{"formula": "Al12Ti", "sg": "Im-3", "xc": "DFT-r2SCAN", "shear modulus [GPa]": 26.6, "Young's modulus [GPa]": 72.3, "Poisson ratio": 0.36, "density [g/cm³]": 2.81, "hydrostatic bulk modulus [GPa]": 84.3, "universal anisotropy index": 0.37}
{"formula": "ZrHfS4", "sg": "C2/m", "xc": "r²SCAN+rVV10", "shear modulus [GPa]": 20.3, "Young's modulus [GPa]": 51.4, "Poisson ratio": 0.27, "density [g/cm³]": 4.76, "hydrostatic bulk modulus [GPa]": 27.4, "universal anisotropy index": 13}
{"formula": "Sn2Au6Sb", "sg": "C2/m", "xc": "DFT-r2SCAN", "shear modulus [GPa]": 12.3, "Young's modulus [GPa]": 35.3, "Poisson ratio": 0.43, "density [g/cm³]": 13.8, "hydrostatic bulk modulus [GPa]": 80.7, "universal anisotropy index": 1.6}
{"formula": "Mg3PdAg2", "sg": "P4/mmm", "xc": "DFT-r2SCAN", "shear modulus [GPa]": 33.8, "Young's modulus [GPa]": 88.6, "Poisson ratio": 0.31, "density [g/cm³]": 6.33, "hydrostatic bulk modulus [GPa]": 78.8, "universal anisotropy index": 2.0}